Relaxed structures from a DFT study of N on Se's site at the Zn core of the 30° Shockley partial in ZnSe (F-43m)

They can include metastable forms and reference structures, such as a clean host or a free molecule. Learned potentials proposed many of the starting structures, and made any amorphous part.

The defect in the dipole's cell (NSe287Zn288, charge -1), relaxed in r2SCAN:
576
Lattice="21.4935 -19.6491 0.9503 20.2659 19.6491 -1.1305 0 0 16.0278" pbc="T T T"
Se 11 9.397 -0.534
Zn 27.241 10.26 -0.524
Se 27.238 12.688 -0.487
Se 15.689 6.115 -0.377
Zn 24.962 6.968 -0.413
Se 17.985 9.386 -0.379
Se 24.94 9.409 -0.432
Zn 13.321 10.201 -0.439
Zn 20.299 10.208 -0.377
Se 13.336 12.667 -0.438
Se 20.309 12.662 -0.357
Zn 15.659 13.458 -0.367
Zn 22.626 13.498 -0.389
Zn 22.734 3.68 -0.266
Se 22.668 6.129 -0.349
Zn 18.001 6.928 -0.344
Se 22.656 15.946 -0.321
Zn 18.043 16.755 -0.275
Se 25.273 -0.436 -0.063
Zn 20.624 0.403 -0.078
Zn 27.54 0.431 -0.111
Zn 13.695 0.395 -0.03
Se 16.174 -3.69 0.149
Se 23.145 -3.681 0.1
Zn 18.465 -2.866 0.089
Zn 25.475 -2.911 0.126
Se 13.924 -6.967 0.33
Se 27.933 -6.884 0.253
Zn 30.181 -5.678 0.32
N 30.181 -3.684 0.289
Zn 11.548 -2.861 0.29
Zn 9.293 -6.146 0.539
Zn 32.054 -3.125 0.499
Se 9.273 -3.731 0.612
Se 37.201 -3.725 0.654
Zn 4.717 -2.851 0.746
Se 32.684 -0.513 0.824
Se 39.667 -0.431 0.8
Zn 37.38 0.4 0.848
Se 4.799 -0.401 0.853
Zn 2.532 0.428 0.949
Zn 9.39 0.285 1.049
Se 37.573 2.853 1.055
Zn 5.119 3.684 1.191
Zn 33.076 3.787 1.196
Se 33.066 6.206 1.267
Zn 30.725 0.676 1.373
Se 9.815 2.768 1.365
Se 30.747 3.041 1.446
Zn 7.518 6.92 1.397
Se 12.161 6.056 1.536
Zn 28.414 7.027 1.456
Se 28.41 9.452 1.467
Zn 26.084 13.511 1.531
Zn 12.171 3.547 1.591
Se 26.137 6.147 1.586
Zn 14.476 6.892 1.613
Se 14.487 9.367 1.571
Se 21.466 9.393 1.625
Zn 16.804 10.186 1.622
Zn 23.774 10.225 1.579
Se 16.828 12.65 1.635
Se 23.772 12.668 1.605
Se 23.907 2.85 1.746
Se 16.959 2.851 1.729
Zn 19.257 3.667 1.75
Zn 26.176 3.706 1.656
Se 19.188 6.122 1.666
Zn 21.492 6.943 1.653
Zn 19.149 13.474 1.65
Se 19.192 15.932 1.717
Zn 21.522 16.774 1.696
Zn 29.156 -3.061 1.834
Se 28.74 -0.49 1.896
Se 21.802 -0.421 1.941
Zn 17.154 0.4 1.921
Zn 24.089 0.4 1.912
Se 14.885 -0.423 1.976
Se 24.247 -16.765 2.104
Zn 19.629 -15.95 2.13
Se 19.647 -3.681 2.102
Se 26.729 -3.668 2.126
Zn 14.981 -2.867 2.142
Zn 21.955 -2.875 2.089
Se 19.701 -13.497 2.206
Se 26.661 -13.496 2.223
Zn 22.027 -12.671 2.187
Se 22.049 -10.214 2.21
Zn 17.419 -9.389 2.248
Zn 24.375 -9.4 2.224
Se 17.392 -6.947 2.23
Se 24.369 -6.94 2.193
Zn 19.7 -6.13 2.181
Zn 26.693 -6.133 2.215
Zn 15.121 -12.645 2.289
Se 15.108 -10.212 2.326
Se 29.021 -10.242 2.315
Se 31.319 -6.887 2.292
Zn 12.753 -6.134 2.335
Se 12.709 -3.715 2.287
Zn 31.324 -9.369 2.381
Zn 10.462 -9.388 2.478
Se 10.449 -6.966 2.527
Zn 33.648 -6.148 2.51
Se 33.629 -3.68 2.479
Zn 35.989 -2.917 2.628
Zn 8.132 -2.824 2.626
Se 5.824 -3.709 2.732
Se 36.189 -0.445 2.826
Zn 33.921 0.419 2.816
Zn 40.84 0.412 2.811
Se 1.364 -0.415 2.942
Zn 6.012 0.371 2.864
Se 8.222 -0.464 2.975
Zn 36.454 3.701 3.065
Se 6.26 2.845 3.194
Se 34.135 2.859 3.171
Zn 31.91 7.02 3.288
Zn 8.661 3.516 3.381
Se 8.669 6.044 3.404
Se 29.59 6.228 3.447
Zn 29.552 3.817 3.467
Zn 10.981 6.903 3.51
Se 10.988 9.395 3.451
Zn 27.24 10.259 3.484
Se 27.237 12.687 3.521
Se 13.433 2.805 3.636
Se 15.686 6.108 3.627
Zn 24.963 6.966 3.594
Se 17.984 9.384 3.628
Se 24.94 9.407 3.576
Zn 13.312 10.192 3.56
Zn 20.297 10.207 3.63
Se 13.338 12.665 3.557
Se 20.307 12.662 3.65
Zn 15.663 13.467 3.634
Zn 22.625 13.496 3.618
Se 27.347 2.848 3.658
Zn 15.729 3.642 3.705
Zn 22.735 3.678 3.741
Se 22.669 6.127 3.659
Zn 17.997 6.924 3.661
Se 22.656 15.945 3.687
Zn 18.034 16.754 3.72
Se 20.446 2.852 3.768
Se 11.445 -0.508 3.863
Se 18.336 -0.417 3.944
Se 25.268 -0.436 3.937
Zn 20.622 0.402 3.928
Zn 27.534 0.402 3.864
Zn 13.654 0.33 3.983
Se 20.761 -16.781 4.124
Zn 23.099 -15.95 4.11
Se 23.163 -3.681 4.099
Zn 18.46 -2.866 4.095
Zn 25.494 -2.896 4.102
Se 23.17 -13.49 4.188
Zn 18.561 -12.669 4.216
Zn 25.506 -12.679 4.22
Se 18.571 -10.219 4.245
Se 25.531 -10.214 4.236
Zn 20.89 -9.399 4.213
Se 20.873 -6.946 4.187
Zn 16.218 -6.124 4.234
Zn 23.191 -6.139 4.186
Se 16.166 -3.684 4.154
Se 30.191 -3.623 4.173
Se 16.242 -13.501 4.279
Zn 13.945 -9.391 4.338
Zn 27.863 -9.405 4.3
Se 13.919 -6.961 4.332
Se 27.871 -6.935 4.251
Zn 30.205 -6.108 4.312
Zn 11.566 -2.842 4.33
Se 11.629 -10.204 4.464
Zn 32.534 -2.964 4.54
Zn 9.288 -6.132 4.551
Se 9.272 -3.722 4.611
Se 37.185 -3.715 4.633
Zn 4.716 -2.853 4.756
Se 32.764 -0.441 4.848
Se 39.664 -0.431 4.8
Zn 37.379 0.404 4.839
Se 4.798 -0.403 4.875
Zn 2.531 0.425 4.96
Se 37.569 2.856 5.056
Zn 5.106 3.682 5.184
Zn 33.078 3.781 5.193
Se 33.066 6.201 5.272
Zn 30.747 0.652 5.401
Se 9.896 2.774 5.438
Zn 7.51 6.918 5.374
Se 30.752 3.022 5.454
Se 12.177 6.102 5.538
Zn 28.414 7.024 5.464
Se 28.41 9.449 5.474
Zn 26.089 13.517 5.537
Zn 12.203 3.619 5.587
Se 26.139 6.138 5.59
Zn 14.495 6.911 5.616
Se 14.49 9.382 5.574
Se 21.466 9.395 5.632
Zn 16.808 10.195 5.625
Zn 23.775 10.228 5.586
Se 16.827 12.658 5.638
Se 23.775 12.673 5.613
Se 16.955 2.852 5.733
Zn 26.181 3.696 5.657
Se 19.186 6.123 5.674
Zn 21.491 6.944 5.66
Zn 19.15 13.478 5.656
Se 19.186 15.935 5.718
Zn 21.516 16.775 5.7
Zn 10.271 0.286 5.768
Se 23.911 2.846 5.753
Zn 19.254 3.667 5.757
Se 21.806 -0.424 5.946
Se 28.716 -0.421 5.943
Zn 17.158 0.402 5.935
Zn 24.091 0.399 5.925
Se 14.889 -0.426 5.994
Se 24.239 -16.768 6.111
Zn 19.628 -15.951 6.134
Se 19.652 -3.681 6.104
Zn 21.961 -2.877 6.088
Se 19.699 -13.498 6.212
Se 26.654 -13.5 6.225
Zn 22.025 -12.674 6.195
Se 22.044 -10.217 6.218
Zn 24.37 -9.408 6.235
Se 17.392 -6.947 6.233
Se 24.362 -6.946 6.202
Zn 26.69 -6.156 6.242
Zn 19.7 -6.131 6.187
Se 26.656 -3.681 6.16
Zn 14.992 -2.866 6.162
Zn 28.986 -2.912 6.162
Zn 15.121 -12.646 6.293
Se 29.015 -10.25 6.315
Se 15.106 -10.212 6.331
Zn 17.418 -9.39 6.253
Zn 12.757 -6.149 6.35
Se 12.723 -3.729 6.306
Zn 31.337 -9.434 6.404
Se 31.345 -6.949 6.354
Zn 10.462 -9.393 6.484
Se 10.449 -6.971 6.53
Zn 33.679 -6.182 6.514
Se 33.718 -3.702 6.57
Zn 8.161 -2.855 6.646
Se 5.837 -3.698 6.741
Zn 36.067 -2.912 6.661
Se 36.225 -0.441 6.843
Zn 40.835 0.414 6.815
Se 1.356 -0.415 6.948
Se 8.211 -0.435 6.904
Zn 5.976 0.443 6.873
Zn 33.978 0.452 6.86
Zn 36.468 3.711 7.073
Se 6.27 2.885 7.192
Se 34.145 2.882 7.182
Zn 31.913 7.02 7.294
Zn 8.669 3.628 7.37
Se 8.661 6.107 7.401
Zn 29.561 3.815 7.476
Se 29.594 6.227 7.453
Zn 10.996 6.896 7.532
Se 10.999 9.383 7.48
Zn 27.241 10.258 7.49
Se 27.237 12.687 7.527
Se 13.442 2.838 7.641
Se 15.686 6.117 7.636
Zn 24.966 6.961 7.599
Se 17.98 9.39 7.635
Se 24.941 9.404 7.581
Zn 13.322 10.185 7.575
Zn 20.295 10.21 7.636
Se 13.346 12.659 7.577
Zn 15.673 13.462 7.648
Zn 22.623 13.499 7.625
Se 27.344 2.874 7.679
Zn 15.748 3.654 7.718
Se 22.671 6.125 7.665
Zn 17.998 6.93 7.669
Se 20.304 12.665 7.657
Se 22.649 15.947 7.693
Zn 18.057 16.754 7.739
Se 20.449 2.85 7.773
Zn 22.739 3.676 7.75
Se 11.451 -0.461 7.939
Zn 20.632 0.4 7.939
Zn 27.516 0.444 7.934
Se 18.347 -0.418 7.951
Se 25.265 -0.432 7.958
Zn 13.694 0.397 7.984
Se 20.759 -16.78 8.13
Zn 23.098 -15.95 8.119
Se 23.14 -3.684 8.118
Zn 18.474 -2.867 8.105
Zn 25.456 -2.891 8.15
Se 23.171 -13.491 8.196
Zn 18.564 -12.666 8.224
Zn 25.509 -12.686 8.23
Se 25.53 -10.219 8.245
Zn 20.887 -9.399 8.222
Se 20.87 -6.946 8.195
Zn 16.224 -6.129 8.241
Zn 23.187 -6.142 8.198
Se 16.18 -3.689 8.164
Se 16.245 -13.494 8.286
Se 18.569 -10.217 8.252
Zn 13.948 -9.397 8.347
Zn 27.865 -9.429 8.315
Se 13.926 -6.967 8.344
Se 27.865 -6.949 8.269
Zn 30.187 -6.125 8.343
Se 30.191 -3.623 8.27
Zn 11.547 -2.861 8.304
Se 11.63 -10.205 8.472
Zn 9.292 -6.147 8.554
Se 9.273 -3.731 8.626
Zn 32.542 -2.923 8.577
Se 37.215 -3.721 8.668
Zn 4.711 -2.852 8.76
Se 39.678 -0.431 8.814
Se 4.795 -0.402 8.867
Se 32.77 -0.422 8.853
Zn 37.399 0.41 8.861
Zn 2.527 0.426 8.962
Zn 9.39 0.284 9.063
Se 37.574 2.861 9.067
Zn 5.116 3.678 9.206
Zn 33.081 3.788 9.211
Se 33.068 6.206 9.281
Zn 30.749 0.657 9.433
Se 9.814 2.767 9.381
Zn 7.515 6.905 9.414
Se 30.755 3.027 9.467
Zn 28.416 7.025 9.471
Se 28.411 9.45 9.48
Zn 26.082 13.511 9.544
Zn 12.17 3.548 9.607
Se 12.157 6.058 9.557
Se 26.139 6.145 9.602
Zn 14.474 6.89 9.629
Se 14.483 9.366 9.59
Se 21.465 9.393 9.636
Zn 16.802 10.187 9.638
Zn 23.773 10.225 9.59
Se 23.77 12.668 9.617
Se 16.959 2.851 9.741
Zn 26.179 3.704 9.686
Se 19.187 6.122 9.678
Zn 21.491 6.943 9.665
Se 16.825 12.652 9.656
Zn 19.148 13.476 9.668
Se 19.186 15.934 9.742
Zn 21.518 16.774 9.714
Se 23.912 2.847 9.766
Zn 19.257 3.667 9.762
Zn 17.155 0.4 9.934
Se 14.885 -0.423 9.989
Se 21.811 -0.423 9.962
Se 28.722 -0.42 9.977
Zn 24.099 0.4 9.956
Se 24.243 -16.768 10.118
Zn 19.633 -15.948 10.143
Se 19.657 -3.679 10.121
Zn 21.968 -2.875 10.122
Se 19.7 -13.496 10.22
Se 26.657 -13.503 10.238
Zn 22.026 -12.672 10.202
Se 22.044 -10.215 10.225
Zn 24.369 -9.405 10.244
Se 17.394 -6.945 10.244
Se 24.363 -6.944 10.211
Zn 19.702 -6.129 10.198
Se 26.658 -3.68 10.184
Zn 14.982 -2.867 10.154
Zn 15.125 -12.645 10.304
Se 29.015 -10.258 10.335
Se 15.109 -10.212 10.341
Zn 17.421 -9.388 10.263
Zn 26.691 -6.154 10.268
Zn 12.754 -6.134 10.348
Se 12.71 -3.715 10.3
Zn 28.985 -2.911 10.284
Zn 31.334 -9.433 10.423
Se 31.344 -6.948 10.372
Zn 10.463 -9.39 10.492
Se 10.449 -6.967 10.54
Zn 33.678 -6.18 10.529
Se 33.718 -3.7 10.588
Zn 8.129 -2.824 10.639
Se 5.821 -3.709 10.745
Zn 36.067 -2.91 10.68
Se 36.226 -0.439 10.85
Zn 40.842 0.413 10.831
Zn 6.009 0.371 10.878
Zn 33.98 0.454 10.892
Se 8.219 -0.464 10.988
Se 1.365 -0.416 10.959
Zn 36.471 3.711 11.086
Se 6.259 2.844 11.21
Se 34.148 2.885 11.194
Zn 31.914 7.018 11.305
Zn 8.661 3.515 11.397
Se 8.668 6.043 11.424
Zn 29.556 3.816 11.49
Se 29.593 6.228 11.461
Zn 10.979 6.903 11.539
Se 10.985 9.396 11.504
Zn 27.24 10.26 11.496
Se 27.237 12.688 11.533
Se 13.433 2.805 11.65
Se 15.686 6.108 11.641
Zn 24.961 6.969 11.607
Se 17.984 9.383 11.641
Se 24.939 9.41 11.587
Zn 13.313 10.186 11.585
Zn 20.297 10.207 11.643
Se 13.337 12.659 11.591
Zn 22.625 13.496 11.632
Se 27.348 2.858 11.694
Zn 15.728 3.642 11.719
Se 22.668 6.128 11.671
Zn 17.997 6.923 11.674
Se 20.308 12.661 11.664
Zn 15.662 13.465 11.66
Se 22.656 15.945 11.703
Se 20.445 2.853 11.78
Zn 22.734 3.679 11.758
Zn 18.033 16.753 11.756
Se 11.443 -0.508 11.875
Zn 20.621 0.403 11.945
Se 18.336 -0.416 11.956
Se 25.286 -0.435 11.979
Zn 13.653 0.33 11.995
Zn 27.551 0.42 12.008
Se 20.76 -16.78 12.14
Zn 23.098 -15.949 12.125
Se 23.175 -3.676 12.139
Zn 18.459 -2.865 12.109
Se 23.17 -13.489 12.203
Zn 18.567 -12.664 12.233
Zn 25.506 -12.678 12.236
Zn 20.892 -9.396 12.232
Se 20.877 -6.942 12.204
Zn 16.219 -6.124 12.248
Zn 23.194 -6.134 12.212
Se 16.166 -3.684 12.167
Zn 25.514 -2.894 12.212
Se 16.248 -13.493 12.296
Se 18.574 -10.216 12.261
Se 25.53 -10.213 12.252
Zn 27.861 -9.405 12.321
Se 13.92 -6.961 12.346
Se 27.869 -6.935 12.285
Zn 11.565 -2.842 12.342
Zn 13.946 -9.391 12.353
Zn 30.204 -6.115 12.374
Se 30.184 -3.625 12.377
Se 11.63 -10.205 12.479
Zn 9.288 -6.132 12.564
Se 9.271 -3.722 12.623
Zn 32.535 -2.942 12.601
Se 37.182 -3.718 12.701
Zn 4.716 -2.852 12.77
Se 39.669 -0.432 12.823
Se 4.798 -0.403 12.891
Se 32.757 -0.425 12.855
Zn 37.387 0.405 12.878
Zn 2.531 0.427 12.976
Se 37.573 2.857 13.079
Zn 5.107 3.687 13.199
Zn 33.081 3.78 13.228
Se 33.068 6.201 13.291
Zn 7.511 6.931 13.392
Zn 30.727 0.65 13.454
Se 9.897 2.775 13.453
Se 30.756 3.024 13.473
Zn 28.413 7.028 13.476
Se 28.409 9.452 13.486
Zn 12.204 3.618 13.603
Se 12.18 6.1 13.558
Se 26.135 6.151 13.605
Zn 14.497 6.91 13.633
Se 14.493 9.38 13.595
Se 21.467 9.395 13.644
Zn 16.811 10.192 13.641
Zn 23.775 10.229 13.599
Se 23.777 12.674 13.626
Zn 26.091 13.517 13.55
Se 16.954 2.852 13.746
Zn 26.173 3.712 13.682
Se 19.186 6.123 13.686
Zn 21.491 6.944 13.673
Se 16.83 12.653 13.658
Zn 19.15 13.476 13.673
Se 19.191 15.933 13.743
Zn 21.519 16.775 13.718
Zn 10.273 0.287 13.782
Se 23.907 2.85 13.769
Zn 19.252 3.668 13.769
Zn 17.155 0.402 13.947
Se 28.765 -0.517 14.005
Se 14.887 -0.426 14.006
Se 21.802 -0.421 13.962
Zn 24.09 0.401 13.956
Se 24.24 -16.766 14.126
Se 19.646 -3.68 14.12
Zn 21.954 -2.874 14.113
Zn 19.632 -15.949 14.153
Se 19.703 -13.495 14.229
Se 26.657 -13.493 14.24
Zn 22.029 -12.669 14.212
Se 22.051 -10.212 14.234
Se 17.391 -6.946 14.248
Se 24.373 -6.937 14.22
Zn 19.7 -6.13 14.203
Se 26.773 -3.661 14.225
Zn 14.99 -2.867 14.174
Zn 15.122 -12.645 14.311
Se 15.107 -10.212 14.346
Se 29.016 -10.236 14.334
Zn 17.419 -9.389 14.268
Zn 24.378 -9.397 14.255
Zn 26.695 -6.123 14.295
Se 12.721 -3.729 14.318
Zn 31.321 -9.375 14.447
Se 31.308 -6.887 14.436
Zn 12.757 -6.149 14.363
Zn 10.462 -9.392 14.498
Se 10.449 -6.97 14.543
Zn 33.649 -6.164 14.529
Se 33.633 -3.694 14.649
Zn 29.253 -3.146 14.664
Zn 8.163 -2.855 14.659
Zn 35.997 -2.912 14.713
Se 5.84 -3.698 14.754
Zn 40.837 0.415 14.837
Se 8.212 -0.435 14.918
Se 36.2 -0.443 14.861
Zn 5.978 0.446 14.887
Zn 33.932 0.416 14.925
Se 1.358 -0.414 14.965
Zn 36.458 3.703 15.095
Se 6.272 2.888 15.206
Se 34.14 2.861 15.209
Zn 31.911 7.021 15.31
Zn 8.671 3.634 15.384
Se 8.663 6.114 15.415
Zn 29.551 3.822 15.484
Se 29.59 6.234 15.465
Zn 10.995 6.91 15.546
Se 13.444 2.836 15.655
Se 27.34 2.87 15.685
Zn 15.749 3.653 15.732
Se 20.445 2.853 15.786
Se 11.452 -0.461 15.953
Se 18.34 -0.417 15.963
Se 20.764 -16.778 16.148
Zn 23.102 -15.943 16.135
Se 23.181 -13.482 16.21
Zn 18.562 -12.668 16.239
Zn 25.52 -12.664 16.245
Zn 20.888 -9.398 16.236
Se 20.87 -6.945 16.209
Zn 23.188 -6.138 16.211
Se 16.243 -13.5 16.302
Se 18.57 -10.219 16.267
Se 25.555 -10.194 16.259
Zn 27.891 -9.363 16.329
Zn 16.222 -6.129 16.255
Zn 13.946 -9.396 16.361
Se 11.629 -10.203 16.486
